Formula  Symmetry  System  Functional  Remark  Solute–vacancy binding enthalpy at 0 K (positive when the pair is bound) [eV]
vanadium aluminum carbide  P6₃/mmc, No. 194  vacancy-mediated Ca diffusion, replacing aluminum, with an aluminum-site vacancy as its partner  PBEsol on r2SCAN geometries  not checked against measurements  0.13
Ni2Al3  P-3m1  Cd migration by the vacancy mechanism, starting from Cd on Ni's site and a vacancy of Ni, whose lowest pair has Cd moved to Al's site  PBEsol on r2SCAN geometries  not checked against measurements; the host rearranges differently round the pair and the lone vacancy  0.25
niobium trialuminide  I4/mmm, No. 139  vacancy-mediated Ti diffusion, replacing aluminum, with an aluminum-site vacancy as its partner  optB86b-vdW on r2SCAN geometries  not checked against measurements  0.20
zirconium carbide  Fm3̄m, No. 225  vacancy-mediated Zn diffusion, replacing carbon, with a carbon-site vacancy as its partner  optB86b-vdW on r2SCAN geometries  not checked against measurements  0.09
tantalum nitride  P6̄m2, No. 187  vacancy-mediated Os diffusion, replacing tantalum, with a tantalum-site vacancy as its partner  PBEsol on r2SCAN geometries  not checked against measurements  1.69
molybdenum phosphide  P6̄m2, No. 187  vacancy-mediated Os diffusion, replacing phosphorus, with a phosphorus-site vacancy as its partner  PBEsol on r2SCAN geometries  not checked against measurements; the host rearranges differently round the pair and the lone vacancy  1.04
Ta2N  P-31m  Ga migration by the vacancy mechanism, on Ta's site, paired with a vacancy of Ta  DFT (r2SCAN)  not checked against measurements  0.70
Ru₂Al₃  I4/mmm, No. 139  vacancy-mediated Bi diffusion, initial configuration Bi on Ru site plus V(Ru), ground-state pair has Bi shifted to the Al site  RPBE on r2SCAN geometries  not checked against measurements; the host rearranges differently round the pair and the lone vacancy  0.67
Ti2AlC  P63/mmc  Ca migration by the vacancy mechanism, on Al's site, paired with a vacancy of Al  PBEsol on r2SCAN geometries  not checked against measurements; a structure wasn't relaxed in its final electronic state  0.01
niobium disilicide  P6₂22, No. 180  vacancy-mediated Cr diffusion, replacing niobium, with a niobium-site vacancy as its partner  optB86b-vdW on r2SCAN geometries  not checked against measurements  0.27
IrAl  Pm3̄m, No. 221  vacancy-mediated Nb diffusion, replacing iridium, with an iridium-site vacancy as its partner  DFT (r2SCAN)  not checked against measurements; the ideal crystal is unstable in this method  0.08
tungsten carbide  P6̄m2, No. 187  vacancy-mediated Sn diffusion, replacing carbon, with a carbon-site vacancy as its partner  RPBE on r2SCAN geometries  not checked against measurements  0.43